First-principles data

| Crystal | Space group | Method | ρλ product along the least favorable axis [×10⁻¹⁶ Ω m²] |
|---|---|---|---|
| Ag4Zn5Ga2 | C2/m | DFT (r2SCAN) | 12.5 |
| Ba2ZnSbSe5 | Cmc2_1 | r2SCAN+rVV10 | 90.2 |
| Nb4C2SbP | P-6m2 | DFT (r2SCAN) | 13.5 |
| MgGa5 | P-62m | DFT (r2SCAN) | 7.08 |